GST-124 (GeSb₂Te₄) (space group R3̄m, #166), tin replacing germanium (SnGe), 1 in 4 / r2SCAN / substitution energy: -0.6 eV
(112̄0)-oriented In₃P₂As surface (space group P3m1, #156), 6.2 Å film / PBEsol / calculated band gap: 0.5 eV
(112̄0)-oriented AlIn₂Sb₂As surface (space group P3m1, #156), 4.4 Å film / PBE (remark: doubtful: it includes the strain energy of another functional's geometry) / surface energy: 0.4 J/m2
(001)-oriented rutile hafnium dioxide surface, 8.0 Å film / PBEsol / surface energy: 2.2 J/m2
SnMg₄GeSi₂O₁₂ (space group P1, #1) / PBEsol / hole mass (harmonic mean over directions): 4.180 m_e
GaAlO₃ (gallium aluminum oxide) (space group R3m, #160), (112̄0) face, 7.7 Å film / PBEsol / ionization energy: 6.8 eV
Si3C (space group R3m), As substituting for Si (next to 3 C), 1 in 21 / SCAN / density of states within about 0.4 eV of the Fermi level: 0.136 states/eV per atom
magnesium germanium diphosphide (MgGeP₂) (space group I4̄2d, #122) / PBE / hole mass (harmonic mean over directions): 0.277 m_e